Calculated properties

r2SCAN meta-GGA predicts that Nb substituted at the Ru position in non-crystalline Ru50Ti50 (averaged over the different sites) (remark: not checked against measurements; a learned potential made the glass; only 2 sites gave a value; sites were chosen for an easy hop of the host's atom) has a vacancy-mediated migration barrier into an adjacent Ru vacancy of 0.55 eV.